A surface Cu atom (bonded to 9 Cu, and to Si of the adsorbate; level with the adsorbate-free surface's top heavy atom; Cu-Cu 2.48 to 2.56 Å, Cu-adsorbate Si 2.53 Å; one of 2 alike) beside reacted Si2H6 (split into 2 × SiH3 (on Cu)) on bare Cu(111) (coverage 1.14 per nm²) was studied in r2SCAN on r2SCAN+rVV10 geometries (remark: other products may be lower), where its ground-state Bader charge of Cu equals 0.01 e and its q_Bader(Cu) with the core hole (hole charge included) equals 0.51 e. an extra Cu atom in amorphous Ta2N (relaxed from the largest voids, mean over sites) was studied in r²SCAN (remark: a learned potential made the glass), where its Bader charge of Cu at the transition state of the easiest hop equals -0.64 e, its Bader volume of Cu at the saddle point of the lowest-barrier hop equals 15.0 Å³, its Cu magnetic moment at the saddle point of the easiest hop equals 0.0 Bohr magnetons and its nearest-neighbor distance of Cu at the saddle point of the lowest-barrier hop equals 2.14 Å. Within r²SCAN, Cu substituting for Ir at the unstable stacking fault for 1/6[11-2] slip on (111) in Ir (Fm-3m) is found to have a Bader charge on Cu at the site closest to the fault plane of 0.38 e, a nearest-neighbour distance of Cu at the site closest to the fault plane of 2.67 Å, a QTAIM charge of Cu at a site remote from the fault of 0.40 e, a shortest bond length of Cu in the bulk-like region away from the fault of 2.711 Å and a ΔV_rel at a site remote from the fault plane of -1.9 Å³. Cu on Ru's site at the top of the slip by 1/3[1-100] on (0001) in Ru (P63/mmc) was studied in r²SCAN, where its Bader charge on Cu at the site closest to the fault plane equals 0.06 e, its nearest-neighbour distance of Cu at the site closest to the fault plane equals 2.627 Å, its QTAIM charge of Cu at a site remote from the fault equals 0.07 e, its shortest bond length of Cu in the bulk-like region away from the fault equals 2.653 Å and its ΔV_rel at a site remote from the fault plane equals -1.3 Å³. Within r²SCAN, Cu on B's site in TiB2 (P6/mmm) is found to have a Cu Bader charge of -0.85 e, a magnetic moment on the Cu atom of 0.0 Bohr magnetons, a V_rel of 9.2 Å³, a d_min(Cu-B) of 1.89 Å and a d_min(Cu-Ti) of 2.44 Å. one Cu atom on free-standing monolayer 1H-WSe2 with a vacancy of one W and three of its Se neighbours (cut from the upper face) (where it lands from below) was studied in r2SCAN+rVV10, where its net Bader charge of Cu equals 0.28 e, its site-projected moment of Cu (Hirshfeld scheme) equals 0.04 Bohr magnetons, its total magnetization equals 1 Bohr magnetons, its d_min(Cu–Se) equals 2.29 Å and its d_min(Cu–W) equals 2.81 Å. Interstitial Cu diffusion in WSi2 (I4/mmm) was studied in r²SCAN, where its Q_Bader(Cu), lowest-energy state equals -1.93 e, its local magnetic moment on Cu in the most stable configuration equals 0.0 Bohr magnetons, its ΔV_rel (ground state) equals 16.5 Å³, its shortest Cu-Si distance in the lowest-energy state equals 2.09 Å and its shortest Cu-W distance in the lowest-energy state equals 2.58 Å. Within r²SCAN, Cu diffusing by the vacancy mechanism in WC (P-6m2) (substituting for C, as a complex with a vacant C site) is found to have a Bader atomic charge of copper in the transition-state configuration of -0.60 e, a μ(Cu) at the transition state of 0.0 Bohr magnetons, a transition-state relaxation volume of 9.8 Å³, a minimum Cu-W distance at the transition state of 2.29 Å and a minimum Cu-C distance at the transition state of 2.86 Å. an extra Cu atom in amorphous TiSi2O6 (charge +1, mean over cells) was studied in r²SCAN (remark: a learned potential made the glass), where its Bader charge of copper (Cu) at the saddle point of the diffusion hop equals 0.80 e, its net spin moment at the migration saddle point equals 0 Bohr magnetons, its closest-atom distance from Cu in the transition-state configuration for migration equals 1.97 Å and its saddle-point strain energy of the amorphous network during migration equals 0.73 eV. one copper adatom on free-standing graphene bearing a Stone-Wales defect (at the relaxed adatom position) was studied in r2SCAN+rVV10, where its net Bader charge of Cu equals 0.27 e, its site-projected moment of Cu (Hirshfeld scheme) equals 0.53 Bohr magnetons, its total magnetization equals 1 Bohr magnetons and its d_min(Cu–C) equals 2.03 Å. an extra Cu atom in amorphous Y2Si2O7 (charge 0, mean over cells' lowest sites) was studied in r²SCAN (remark: a learned potential made the glass), where its net Bader charge of Cu equals 0.12 e and its total magnetization equals 1 Bohr magnetons. Within rev-vdW-DF2, one Cu atom on suspended single-layer 1H-NbS2 with two vertically aligned S vacancies, one per face (at the relaxed adatom position) is found to have a net Bader charge of Cu of -0.22 e, a site-projected moment of Cu (Hirshfeld scheme) of 0.00 Bohr magnetons, a total magnetization of 0 Bohr magnetons and a d_min(Cu–Nb) of 2.64 Å. Within r²SCAN, amorphous ZrO2 with one added Cu atom (q = +2, ensemble mean over amorphous models, lowest-energy site in each) (remark: a learned potential made the glass) is found to have a net Bader charge of Cu of 1.16 e and a total magnetization of 1 Bohr magnetons. amorphous Si4O5N2 with one added Cu atom (charge state 0, averaged over cells) was studied in r²SCAN (remark: a learned potential made the glass; charge or spin leaves the guest in some cells), where its QTAIM charge of Cu at the start of migration equals 0.58 e, its total magnetization at the starting point of the migration path equals 1 Bohr magnetons, its nearest-neighbour distance of Cu in the initial state of migration equals 1.83 Å and its deformation energy of the glass, initial site of the hop equals 2.77 eV. Cu_W in WN (Pm-3m) was studied in r²SCAN, where its Cu Bader charge equals 0.60 e, its magnetic moment on the Cu atom equals 0.0 Bohr magnetons, its V_rel equals -1.5 Å³ and its d_min(Cu-N) equals 2.08 Å. A nearest-neighbor Vac_O–H_i pair in cuprite Cu2O (charge -1, atom: Cu with 1 H at 1.71 Å, 1 O at 2.00 Å and 3 Cu at 2.38 to 2.49 Å, 1.4 Å from the defect) was studied in r²SCAN, where its ground-state Bader charge of Cu equals 0.29 e and its Δq_Bader(Cu) relative to the pristine bulk equals -0.26 e.